Calculated properties

Crystal  Case  Method  Remark  Work function shift ΔΦ on coating [eV]
pristine (111) facet of Al  ordered monolayer of the amine C6H7N (R-NH2 → RNH2*, R = phenyl), molecular coverage 4.84 nm⁻², 2 per periodic cell  r²SCAN+rVV10 on rev-vdW-DF2 geometries  this kind of calculation missed its lab check; such changes were mostly too negative; a thicker slab binds a little more weakly; not every molecule is bonded to the surface  -1.62
unfunctionalized NiAl(110)  ordered monolayer of the thiol C6HF5S (R-SH → RS* + ½ H2, R = pentafluorophenyl), molecular coverage 2.89 nm⁻², 1 per periodic cell  rev-vdW-DF2  this kind of calculation missed its lab check; such changes were mostly too negative  0.07
pristine (111) facet of Pt  ordered monolayer of the sulfonic acid C6H6O3S (R-SO3H → RSO3* + ½ H2, R = phenyl), molecular coverage 3.75 nm⁻², 1 per periodic cell  r²SCAN+rVV10 on rev-vdW-DF2 geometries  this kind of calculation missed its lab check; such changes were mostly too negative; includes a rearrangement of the surface  -2.72
pristine (111) facet of Rh  ordered monolayer of the carboxylic acid C13H10O2 (R-COOH → RCOO* + ½ H2, R = biphenyl-4-yl), molecular coverage 4.6 nm⁻², 2 per periodic cell  rev-vdW-DF2  this kind of calculation missed its lab check; such changes were mostly too negative  -1.95